Simulation summary

According to GGA-PBEsol, Mg₂HgZnSeS₃ in Cm has a CBM effective mass of 0.17 m₀.
At the GGA-PBEsol level, MgCd₂HgTe₄ in R3m shows a CBM effective mass of 0.04 m₀.
At the r²SCAN level, CaMgSn₂O₆ in R3 shows a CBM effective mass of 0.34 m₀.
At the HSE12 level, In₂Al₂PSbAs₂ in Cmm2 shows a CBM effective mass of 0.14 m₀.
At the r²SCAN level, Sr₃SnGe₂F₁₈ in Immm shows a CBM effective mass of 0.78 m₀.
At the r2SCAN+rVV10 level, RaSr₂F₆ in I4/mmm shows a CBM effective mass of 0.58 m₀.
According to r²SCAN, Cs₂MgCrH₆ in P3̄m1 has a CBM effective mass of 1.51 m₀.
At the SG4 level, TlAsS₂ in P1̄ shows a CBM effective mass of 0.32 m₀.
At the GGA-PBEsol level, FrLuSe₂ in R3̄m shows a CBM effective mass of 0.40 m₀.
At the GGA-PBEsol level, Rb₅CuSb₂ in R3̄m shows a CBM effective mass of 0.18 m₀.
At the r2SCAN+D3(BJ) level, AuInTe₂ in Pccm shows a CBM effective mass of 0.25 m₀.
According to PBEsol+D3(BJ), Sr8BiSb3O2 in Amm2 has a CBM effective mass of 0.20 m₀.